Computed values

Calculations on AlTe$_{2}$(0001) in No. 164 with rev-vdW-DF2 yield an electron work function of 5.39 eV.

With r²SCAN, we obtain for ScNi$_{4}$Si(041) in No. 65 (spin polarisation off) an electron work function of 4.26 eV.

Calculations on Hf$_{2}$SnN MAX phase(10-13) in No. 194 with r²SCAN yield an electron work function of 3.94 eV.

With r²SCAN, we obtain for the (110) surface of LaReBeB3 in Pbam an electron work function of 2.80 eV.

With r²SCAN, we obtain for the (0001) surface of Ti6C5F in P-3m1 an electron work function of 4.12 eV.

Calculations on the (210) surface of GdAl3 in Pm-3m with r²SCAN yield an electron work function of 3.38 eV.

Calculations on the (301) facet of CoN (cobalt mononitride) in No. 136 with r²SCAN yield an electron work function of 5.33 eV.

With r²SCAN, we obtain for the (010) facet of IrAs$_{2}$ (iridium diarsenide) in No. 43 an electron work function of 5.10 eV.